| Crystal | Space group | System | Functional | Remark | Result |
|---|---|---|---|---|---|
| monoclinic HfO2 | P21/c | Bi on Hf's site, charge 0, spin 1/2, about C1 symmetry, nucleus: O with 2 Hf at 2.02 to 2.12 Å and 1 Bi at 2.12 Å, 2.12 Å from the atom with the most spin | PBEsol on HSE06 geometries | this charge is never the stable one | isotropic ¹⁷O hyperfine constant A_iso -32.1 MHz; ¹⁷O anisotropic HFCC A_aniso (A∥ = A_iso + 2A_aniso) -17.3 MHz; ¹⁷O quadrupolar coupling constant C_Q -3.10 MHz; net unpaired spin inside the atomic Voronoi polyhedron 0.105 electrons |
| O–O bond cleavage (O2* → 2 O*) on Ir(111) at a Cp precoverage of 1.9 per nm² | - | 1.61 nm² surface supercell | rev-vdW-DF2 | the layer has a lower arrangement that the search missed | breaking O–O bond length in the transition state 1.67 Å; imaginary frequency of the transition state (magnitude, rigid slab) 373 1/cm; Q_ads^TS (Bader, net) -0.94 e; ZPE(TS) − ZPE(reactant state) -0.03 eV |
| GaN(0001) with an Cl to top-Ga ratio of 3:4 | - | one impact of a neutral 25 eV Ar atom, θ = 0°, impact point 0.1 Å from the topmost atom, Cl, trajectory 0.13 Å from Cl sitting 2.1 Å above the top and 0.40 Å from top-level Ga, T = 0 K, depth measured downward from the host's top atom, negative above it | r²SCAN molecular dynamics | one trajectory, not a mean | distance between the projectile and the closest atom at time 1.2 fs 3.67 Å; distance between the projectile and the closest atom at time 7.1 fs 3.02 Å; distance between the projectile and the closest atom at time 13 fs 2.38 Å; distance between the projectile and the closest atom at time 19.4 fs 1.80 Å; distance between the projectile and the closest atom at time 24.2 fs 1.60 Å; distance between the projectile and the closest atom at time 38.4 fs 2.22 Å |
| hydroxylated α-Al2O3(0001), with 15.3 bridging OH per nm² | - | reaction O-H* + O-Ta(NMe2)4* → (O)2Ta(NMe2)3* + HNMe2 (later ligand exchange; following O-H* + Ta(NMe2)5 → O-Ta(NMe2)4* + HNMe2; the grafted Ta is bonded to one O of the surface), 1.37 nm² cell | HSE06-D3(BJ)//r²SCAN+rVV10 | r2SCAN+rVV10 missed its lab check on barriers; a lower path may exist | E_a 0.65 eV; E_a,rev (from adsorbed products) 1.50 eV |
| amorphous In-Zn-O with In:Zn = 2:1 | - | O atom (bonded to 3 In and 1 Zn; 3.47 Å from the defect) at an O vacancy (charge +2; the missing O was bonded to 2 In and 1 Zn; nearest metals Zn at 1.5 Å, In at 2.1 Å, Zn at 2.7 Å, In at 2.9 Å and Zn at 3.1 Å) | HSE06 on r²SCAN geometries | such values missed their lab check; a learned potential made the glass; the sign means little, as η is near 1 | ¹⁷O quadrupole coupling C_Q (eQV_zz/h) 2.74 MHz |
| trigonal diniobium nitride (Nb2N) | P-31m | vacancy-mediated Sb diffusion, Nb-site species + V_Nb pair, chemical-potential range cut off by elemental precipitation or spontaneous vacancies, stability against other compounds not imposed | PBEsol on r²SCAN geometries | the same calculation in r2SCAN missed its lab check; diffusion in real samples may be far faster | E_a for diffusion, equilibrium c_v, Nb-rich 5.83 eV; E_a for diffusion, equilibrium c_v, N-rich 4.23 eV |
| zinc-blende Si0.5Ge0.5 | - | P atom occupying a Si lattice site paired with a Si vacancy defect (P_Si–Vac_Si), chemically ordered alloy, total spin moment of 1 μ_B in the 0 charge state and 2 μ_B in the -1 charge state | DFT-r2SCAN | the spin is unsure; the same atoms are lower as another defect; such values missed their lab check | energy released on relaxing charge state 0 from the equilibrium geometry of charge state -1 to its own 0.06 eV; mean number of phonons emitted (Huang–Rhys factor) on relaxing in charge state 0 from the charge -1 geometry 6.0; effective phonon frequency ħΩ for charge state 0 in the 0/-1 configuration coordinate diagram 10 meV; energy released on relaxing charge state -1 from the equilibrium geometry of charge state 0 to its own 0.08 eV; mean number of phonons emitted (Huang–Rhys factor) on relaxing in charge state -1 from the charge 0 geometry 7.7; effective phonon frequency ħΩ for charge state -1 in the 0/-1 configuration coordinate diagram 10 meV |
| one Mg adatom at the triangular-microfaceted B step of the Ag(111) surface | - | - | transition-state theory on r²SCAN+rVV10 | this method missed its lab check on barriers; the prefactor is assumed, and may be tenfold off | push-out rate per path for descending the step at 25 °C 2e+10 s⁻¹; push-out rate per path for descending the step at 100 °C 5.1e+10 s⁻¹ |